Calculated properties

According to r2SCAN with HSE06 band edges, Ni replacing Ti in rutile titanium dioxide (in the growth that favours it most, with chemical potentials relative to the elements of -1.42 eV for Ni and -7.76 eV for Ti) (remark: not checked against measurements) has a defect formation energy at the valence band maximum (q = 0) of 1.71 eV, a defect formation energy at the valence band maximum (q = -1) of 2.72 eV, a defect formation energy at the valence band maximum (q = -2) of 3.98 eV and a formation energy with the Fermi level at midgap of 0.61 eV.
At the r2SCAN with HSE06 band edges level, As in an interstitial position in alpha-alumina (in the growth that favours it most, with chemical potentials relative to the elements of 0 eV for As) (remark: a lower state may be missing; the guest may have taken a host atom's site; not checked against measurements) shows a defect formation energy at the valence band maximum (q = -3) of 30.23 eV.